DFT results

As measured, SiC (6H, P63mc) has a defect level above the valence band of 0.6 eV (for Be, acceptor), a defect level above the valence band of 0.6 eV (for Be, acceptor, one of several levels listed) and a defect level above the valence band of 600 meV (for Be, 300 to 1000 K, acceptor, second of two levels, Hall data). As measured, SiC (phase not stated) has a defect level above the valence band of 0.42 eV (for Be, Hall mobility, acceptor, one of two levels of double acceptor, simplified analysis, Hall measurements). At the r2SCAN with HSE06 band edges level, Be on C's site in 4H-SiC (P63mc) (on the 2a site with 4 Si neighbours at a mean 1.89 Å) (remark: the host's gap may be too narrow) shows a (+1/0) charge transition level above the VBM of 1.23 eV, a donor ionization energy (+1/0) of 1.91 eV, an acceptor ionization energy (0/-1) of 1.81 eV, a (0/-1) charge transition level below the CBM of 1.33 eV, a (-1/-2) charge transition level above the VBM of 2.41 eV and a (-1/-2) charge transition level below the CBM of 0.73 eV.